Computed values

trigonal HgCd₂Mg₃S₆ (P3m1, no. 156); M06-SX; computed widest gap in the density of states around EF 2.244 eV; computed energy gap between occupied and unoccupied states 2.244 eV
CdTiO3 (Pmc21); DSH; computed widest gap in the density of states around EF 4.728 eV; computed energy gap between occupied and unoccupied states 4.728 eV [measured: CdTiO3 (phase not stated): band gap 2.8 eV]
orthorhombic SnBiAgS₄ (Imma, no. 74), Ti-for-Sn substitution, on 1 of 4 sublattice sites; HSE06 hybrid DFT; computed widest gap in the density of states around EF 0.770 eV; computed energy gap between occupied and unoccupied states 0.770 eV
stannite-type ZnCu₂SiTe₄, B-for-Si substitution, on 1 of 4 sublattice sites; HSE06 hybrid DFT; computed widest gap in the density of states around EF 0.949 eV; computed energy gap between occupied and unoccupied states 0.000 eV [measured: undoped ZnCu2SiTe4 (stannite, I-42m): band gap 1.47 eV (300 K, direct)]
rhombohedral GaIn₃O₆ (R3̄, no. 148), Sn-for-Ga substitution (site 1 of 2), on 1 of 4 sublattice sites; DFT-LDA; computed widest gap in the density of states around EF 1.109 eV; computed energy gap between occupied and unoccupied states 0.000 eV
In5GaAl2As8 (Pm); DSH; computed widest gap in the density of states around EF 1.088 eV; computed energy gap between occupied and unoccupied states 1.088 eV
tetragonal PtSr₂H₄ (I4/mmm, no. 139), Co-for-Pt substitution, on 1 of 5 sublattice sites; HSE12s (remark: doubtful: the cell isn't fully relaxed); computed widest gap in the density of states around EF 1.420 eV; computed energy gap between occupied and unoccupied states 0.000 eV; net spin magnetization integrated over the cell 1.5 μ_B; maximum local spin moment 1.562 μ_B
triclinic Ge₆SSe₃Te₂ (P1, no. 1), neutral Te vacancy (site 1 of 2), supercell size: 36 atoms; HSE06 hybrid DFT; computed widest gap in the density of states around EF 0.426 eV; computed energy gap between occupied and unoccupied states 0.426 eV